First-principles data

Task: estimate the r2SCAN result for a La2ScAlO6(11-2) slab (space group #14).
Answer: surface energy 1.31 J/m2

Task: estimate the r2SCAN+U result for Ca2HfTiO6 (space group #14).
Answer: formation energy -3.59 eV/atom

Q: What does r2SCAN give for Ti3W7N12 (space group P-31m)?
A: The volume is 10.3 Å³/atom.

Task: estimate the HSE06 result for TaMo35N19 (space group Cm).
Answer: calculated band gap 0.00 eV